DFT results

Sr3Au8Sn3 (Pnnm) by DFT (r2SCAN) => ΔEf -0.60 eV per atom